Calculated properties

Compound  Symmetry  Case  Theory  Néel temperature by the fit to orders [K]
tetragonal NaFeS2  I-42d  transition: Néel  r2SCAN fit to orders, Monte Carlo  1132